Calculated properties

- Pd-Cu-Ag compound Pd2CuAg6 [C2/m]: r2SCAN Drude plasma energy ħΩ_p 7.00 eV, vF,rms 10.2 ×10⁵ m/s, product of electrical resistivity ρ and carrier mean free path λ 10.5 ×10⁻¹⁶ Ω m², lowest plasma frequency ωp 6.89 eV, ωp,max 7.10 eV, ρ × λ (best axis) 9.97 ×10⁻¹⁶ Ω m²
- PdAu3Al2 [C2/m]: r2SCAN Drude plasma energy ħΩ_p 5.74 eV, vF,rms 8.52 ×10⁵ m/s, product of electrical resistivity ρ and carrier mean free path λ 13.4 ×10⁻¹⁶ Ω m², lowest plasma frequency ωp 5.08 eV, ωp,max 6.15 eV, ρ × λ (best axis) 12.0 ×10⁻¹⁶ Ω m²
- rhombohedral boron subnitride B13N2: r2SCAN Drude plasma energy ħΩ_p 0.96 eV, vF,rms 3.26 ×10⁵ m/s, product of electrical resistivity ρ and carrier mean free path λ 183 ×10⁻¹⁶ Ω m², lowest plasma frequency ωp 0.94 eV, ωp,max 0.99 eV, ρ × λ (best axis) 182 ×10⁻¹⁶ Ω m²
- Ag-Au-In compound Ag5Au5In [P-1]: r2SCAN Drude plasma energy ħΩ_p 5.67 eV, vF,rms 9.21 ×10⁵ m/s, product of electrical resistivity ρ and carrier mean free path λ 15.0 ×10⁻¹⁶ Ω m², lowest plasma frequency ωp 5.07 eV, ωp,max 6.29 eV, ρ × λ (best axis) 12.6 ×10⁻¹⁶ Ω m²
- SmPdCd [P-62m]: r2SCAN Drude plasma energy ħΩ_p 3.32 eV, vF,rms 3.65 ×10⁵ m/s, product of electrical resistivity ρ and carrier mean free path λ 18.0 ×10⁻¹⁶ Ω m², lowest plasma frequency ωp 2.77 eV, ωp,max 4.20 eV, ρ × λ (best axis) 11.5 ×10⁻¹⁶ Ω m²
- Ba-Au-In compound BaAuIn5 [P4/mmm]: r2SCAN Drude plasma energy ħΩ_p 5.22 eV, vF,rms 8.10 ×10⁵ m/s, product of electrical resistivity ρ and carrier mean free path λ 15.8 ×10⁻¹⁶ Ω m², lowest plasma frequency ωp 4.66 eV, ωp,max 5.48 eV, ρ × λ (best axis) 14.6 ×10⁻¹⁶ Ω m²
- Ru-Au-Ga compound Ru5AuGa6 [Immm]: r2SCAN Drude plasma energy ħΩ_p 4.33 eV, vF,rms 5.93 ×10⁵ m/s, product of electrical resistivity ρ and carrier mean free path λ 16.4 ×10⁻¹⁶ Ω m², lowest plasma frequency ωp 3.25 eV, ωp,max 5.02 eV, ρ × λ (best axis) 13.1 ×10⁻¹⁶ Ω m²
- Fr-Tl-Pb compound Fr2Tl2Pb [C2/c]: r2SCAN Drude plasma energy ħΩ_p 2.11 eV, vF,rms 5.89 ×10⁵ m/s, product of electrical resistivity ρ and carrier mean free path λ 71.0 ×10⁻¹⁶ Ω m², lowest plasma frequency ωp 0.89 eV, ωp,max 3.42 eV, ρ × λ (best axis) 29.7 ×10⁻¹⁶ Ω m²
- Sc3Te4 [R3m]: r2SCAN+rVV10 Drude plasma energy ħΩ_p 2.13 eV, vF,rms 3.85 ×10⁵ m/s, product of electrical resistivity ρ and carrier mean free path λ 42.4 ×10⁻¹⁶ Ω m², lowest plasma frequency ωp 0.19 eV, ωp,max 2.60 eV, ρ × λ (best axis) 28.3 ×10⁻¹⁶ Ω m²
- YRu4Sn6 [I-42m]: r2SCAN Drude plasma energy ħΩ_p 1.46 eV, vF,rms 1.61 ×10⁵ m/s, product of electrical resistivity ρ and carrier mean free path λ 39.6 ×10⁻¹⁶ Ω m², lowest plasma frequency ωp 1.43 eV, ωp,max 1.53 eV, ρ × λ (best axis) 34.2 ×10⁻¹⁶ Ω m²
- Ni2VGa [P4/mmm]: r2SCAN Drude plasma energy ħΩ_p 4.26 eV, vF,rms 4.23 ×10⁵ m/s, product of electrical resistivity ρ and carrier mean free path λ 12.9 ×10⁻¹⁶ Ω m², lowest plasma frequency ωp 4.10 eV, ωp,max 4.58 eV, ρ × λ (best axis) 12.3 ×10⁻¹⁶ Ω m²
- VCoRhZn [F-43m]: r2SCAN Drude plasma energy ħΩ_p 1.99 eV, vF,rms 2.17 ×10⁵ m/s, product of electrical resistivity ρ and carrier mean free path λ 28.6 ×10⁻¹⁶ Ω m²